First-principles data

Within GGA-PBEsol, hcp zinc is found to have a density of states within about 0.4 eV of the Fermi level of 0.228 states/eV per atom.